Calculated properties

SrPd4Si2 (Cmmm), (110) surface / r²SCAN / surface energy 1.29 J m⁻²
orthorhombic BaVS3 (Cmc2_1), (021) surface / r²SCAN / surface energy 0.64 J m⁻²
LiInS2 (Pna21), (120) surface / r²SCAN+rVV10 / surface energy 0.64 J m⁻²
Sn3SiO8 (Immm), (001) surface / r²SCAN / surface energy 1.17 J m⁻²
BaGaIO6 (P312), (0001) surface / r²SCAN / surface energy 0.91 J m⁻²
Hf2Ge (I4/mcm), (111) surface / r²SCAN / surface energy 2.17 J m⁻²
ErNi2Ge2 (I4/mmm), (103) surface, non-spin-polarized / r²SCAN / surface energy 1.21 J m⁻²
Sc3IrZn2 (P-3m1), (11-20) surface / r²SCAN / surface energy 1.52 J m⁻²
La2UTc2 (C2/c), (100) surface / r²SCAN+rVV10 / surface energy 1.31 J m⁻²
Fe3GaSi2 (P4/mmm), (001) surface, non-spin-polarized / r²SCAN / surface energy 2.43 J m⁻²
RaY2O2 (I4/mmm), (103) surface / r²SCAN+rVV10 / surface energy 0.70 J m⁻²
Rb3Ga2As2 (R-3m), (10-14) surface / r²SCAN+rVV10 / surface energy 0.23 J m⁻²
Ag2B2SeS3 (C2), (210) surface / r²SCAN / surface energy 0.32 J m⁻²
Na2MnO3 (C2/m), (131) surface / r²SCAN+U / surface energy 0.75 J m⁻²
C15 MgZn2 (Fd-3m), (100) surface / r²SCAN / surface energy 0.98 J m⁻²
RhIrIn2 (Fm-3m), (111) surface / r²SCAN / surface energy 1.40 J m⁻²
ErIrGe2 (Immm), (103) surface / r²SCAN / surface energy 1.20 J m⁻²
wurtzite ZnS (P63mc), (11-20) surface / r²SCAN / surface energy 0.50 J m⁻²
Sc3Te2S2 (C2/m), (31-1) surface / r²SCAN+rVV10 / surface energy 0.52 J m⁻²
Hg2GeSiAs4 (I-4), (121) surface / r²SCAN+rVV10 / surface energy 0.69 J m⁻²
MnAlSbO5 (Pbam), (010) surface / r²SCAN+U (remark: may be polar) / surface energy 0.72 J m⁻²
Sc3BiO (Pm-3m), (111) surface / r²SCAN+rVV10 / surface energy 0.78 J m⁻²
rhombohedral GeSe, (11-20) surface / r²SCAN+D4 / surface energy 0.41 J m⁻²
YbNi4P2 (P42/mnm), (110) surface, no spin / r²SCAN / surface energy 1.83 J m⁻²